First-principles data

Formula	Symmetry	System	Functional	Remark	Local moment on the Ta atom (charge 0, in its PAW sphere) [μB]
InAl3As4	P-43m	interstitial Ta, an ordered alloy	r2SCAN meta-GGA	the spin is unsure; a lower state may be missing	0.54